Simulation summary

Mo3Rh2Co in P-6m2 by DFT-PBEsol -> stiffness matrix element C13 178.5 GPa, stiffness matrix element C33 498.4 GPa, stiffness matrix element C44 125.8 GPa, maximum site-projected spin moment 0.444 Bohr magnetons, Poisson's ratio (Voigt–Reuss–Hill average) 0.336, longitudinal wave velocity of the polycrystalline aggregate 6.142 km/s
Ba2NH in P-3m1 by HISS+SOC (remark: without LO-TO splitting) -> ω_max(Γ) 716 1/cm
beta-diarsenic tritelluride in #166, [0001] axis strained uniaxially by -4.5% by rVV10 -> lowest zone-center optical phonon frequency (negative if imaginary) -57.34 1/cm
chalcopyrite lithium gallium diselenide by DFT-PBEsol -> lowest zone-center optical phonon frequency (negative if imaginary) 66.53 1/cm, mean electronic dielectric constant ε_∞ 5.998, zero-frequency electronic refractive index (directional average) 2.449, extraordinary minus ordinary refractive index 0.097
Ca2DyS3 in #164 by PET-OMat-S (machine-learned potential) -> ΔH_f -2.09 eV/atom
ZrHfNiSi3 in Amm2 by DFT-HSE06 -> lowest zone-center optical phonon frequency (negative if imaginary) 108.0 1/cm
TaW2N3 in #123 by DFT-PBEsol -> average volume per atom 11.7 Å³/atom
Si7C in P-4m2, +1% biaxial strain in the (001) plane by DFT-HSE06 (remark: doubtful) -> calculated E_g^dir 0.357 eV